Simulation summary

At the PBE level, CeIrIn [P6̄2m] shows an average volume per atom of 22.2 Å³ per atom.